* C1 Fe1 La2 Zn1 [No. 123]: r2SCAN meta-GGA average DOS within approximately ±0.4 eV of the Fermi level 0.605 states/eV per atom